Computed values

Compound & Case & Method & Remark & Core-level Zr 3d binding-energy shift (relative to the mean line inside the amorphous ZrO2 without the defect) [eV] & Initial-state part of the Zr 3d shift (relative to the mean line inside the amorphous ZrO2 without the defect) [eV] & Final-state (screening) part of the Zr 3d shift (relative to the mean line inside the amorphous ZrO2 without the defect) [eV] \\
\hline
amorphous ZrO2 on amorphous Al2O3 & Zr atom (bonded to 6 O at 2.06 to 2.33 Å and 1 Al at 3.19 Å; 2.3 Å from the defect's centre; 0.6 Å into the amorphous ZrO2 from the interface) at an O vacancy (charge 0; 0.9 Å into the amorphous Al2O3 from the interface) in a stack & PBEsol ΔSCF on HSE06 geometries & atoms' shifts narrowly missed their lab check; one small model of the interface; includes a wider rearrangement of the stack & -0.27 & 0.08 & -0.35 \\